Calculated properties

crystal & space group & case & theory & remark & result \\
\hline
AlRh2 & I4/mmm & - & DFT-PBEsol & - & volume per atom 14 A^3/atom \\
Fe2Ni3 & R-3m & - & MACE-MPA-0 (machine-learned potential) & - & modulus of rigidity (Hill average) 71.59 GPa; Young's modulus E in the Hill approximation 189.7 GPa; VRH Poisson's ratio 0.325; polycrystalline P-wave velocity 5.748 km/s; transverse sound velocity v$_t$ of the polycrystalline aggregate 2.930 km/s; θ$_D$ from elastic constants 433.5 K \\
GaInSeTe & No. 187 & +1.2% [11$\bar{2}$0] uniaxial strain & PBE+D3(BJ) & - & calculated bandgap energy 0.0 eV \\
Si2N2O & Cmc21 & -2.4% uniaxial strain along [100] & DFT (LDA) & - & E$_{strained}$ − E$_{unstrained}$ 5.935 meV atom⁻¹; σ (uniaxial, tension positive) -6.426 GPa \\
NbZrSiGe & No. 25 & pressure: 3 GPa & DFT (LDA) & - & volume per atom 16 A^3/atom \\
FeLa$_2$SiO$_6$ & No. 123 & - & SCAN & - & N(E) within ~0.2 eV of E$_F$ 0.167 states/eV per atom; spin polarisation in the vicinity of the Fermi level -54.65 %; maximum atom-resolved spin moment 3.007 μB \\
SrMgOS & R3m & - & MACE-MPA-0 (machine-learned potential) & without LO-TO splitting & highest Γ-point phonon frequency 352 cm⁻¹ \\
Mg7SSe6 & Imm2 & - & DFT-PBEsol & - & conduction-band effective mass 0.19 m_0 \\